First-principles data

* CuSi₃ in P3̄m1, trigonal: r²SCAN E_form 0.08 eV per atom
* Cr₇N in P4/mmm, tetragonal: r²SCAN ρ 5.82 g cm⁻³, energy above the convex hull of competing phases 280 meV per atom, atomization energy per atom 3.59 eV per atom, density of states at the Fermi energy 0.28 per eV per atom
* Ba₂InF₇ in P2₁2₁2₁, orthorhombic: r²SCAN E_form -3.68 eV per atom
* Fe₂CoNi in Fm3̄m, cubic: r²SCAN V/N 11.5 A^3/atom
* K₂CaY₂Te₅ in R3m, rhombohedral: r2SCAN+rVV10 bulk modulus K 32 GPa
* BaFe₄O₇ in P3̄1c, trigonal: r2SCAN+U E_form -1.99 eV per atom
* Fe8O9(OH)6 in C2: r2SCAN+U+rVV10 ρ 4.41 g cm⁻³, energy above the convex hull of competing phases 50 meV per atom
* Zn₃SnO₅ in P6₃/mmc, hexagonal: r2SCAN+rVV10 V/N 13.0 A^3/atom
* CuGe₁₂Si₁₆P₃ in P1, triclinic: HSE06 theoretical band gap 0.59 eV
* Mn3B2N in Cmmm: r²SCAN ρ 6.29 g cm⁻³, energy above the convex hull of competing phases 149 meV per atom, atomization energy per atom 4.94 eV per atom, density of states at the Fermi energy 0.31 per eV per atom
* CaFe8As24 in Pm-3: r²SCAN E_form -0.17 eV per atom
* Mg₄CoFe₁₀O₂₀ in C2/c, monoclinic: r2SCAN+U bulk modulus K 182 GPa